First-principles data

At the r2SCAN+rVV10 level, MoSi3N4F4 (P-3) shows a net magnetization of 0.0 μ_B/atom. At the r2SCAN level, U3Rh2AuZn3 (P-62m) shows a net magnetization of 0.0 μ_B/atom. According to r2SCAN+U, CoPt3O4 (C2/m) (remark: the magnetic order is undecided) has a net magnetization of 0.0 μ_B/atom. At the PBE level, ZnNiMn2F8 (Immm) shows a net magnetization of 0.7 μ_B/atom. According to r2SCAN, MnH2 (P42/mnm) has a net magnetization of 1.1 μ_B/atom. At the r2SCAN+rVV10 level, pyrite-type PbO2 shows a net magnetization of 0.0 μ_B/atom. According to r2SCAN+rVV10, IrTeI (P21/c) has a net magnetization of 0.0 μ_B/atom. According to r2SCAN, LuFe2Si2 (I4/mmm) has a net magnetization of 1.0 μ_B/atom. At the r2SCAN level, ScNiGa (Pnma) shows a net magnetization of 0.0 μ_B/atom. At the r2SCAN level, Ba3La4O9 (R3) shows a net magnetization of 0.0 μ_B/atom. According to PBE, BaCu2TiS4 (Pma2) has a net magnetization of 0.0 μ_B/atom. According to r2SCAN, La2CuCoO6 (R-3) has a net magnetization of 0.2 μ_B/atom. At the r2SCAN level, natisite-type Li2VSiO5 shows a net magnetization of 0.1 μ_B/atom. At the PBE level, HfTaRh2 (I4/mmm) shows a net magnetization of 0.0 μ_B/atom. According to r2SCAN+U, NiSb2Si2O10 (P21/c) (remark: the magnetic order is undecided) has a net magnetization of 0.1 μ_B/atom. At the r2SCAN level, Li2Fe11Pd3N4 (Pmmm) (remark: the magnetic order is undecided) shows a net magnetization of 1.6 μ_B/atom. According to r2SCAN, PrMg2Zn4 (I4/mmm) (remark: 4f moments left out) has a net magnetization of 0.0 μ_B/atom. At the r2SCAN+rVV10 level, Ra4BaS5 (P63/mmc) shows a net magnetization of 0.0 μ_B/atom. At the r2SCAN level, RbZnScF6 (P4/nmm) shows a net magnetization of 0.0 μ_B/atom. At the r2SCAN+rVV10 level, K2PtSb (Cmcm) shows a net magnetization of 0.1 μ_B/atom. According to PBEsol, LiYO2 (P21/c) has a net magnetization of 0.0 μ_B/atom. According to r2SCAN+U+rVV10, Fe2RuO3Cl4 (Immm) has a net magnetization of 0.0 μ_B/atom. At the r2SCAN+rVV10 level, AgTaS2 (P63mc) shows a net magnetization of 0.0 μ_B/atom. According to PBE, Ag(BF4)F (P4/n) has a net magnetization of 0.0 μ_B/atom.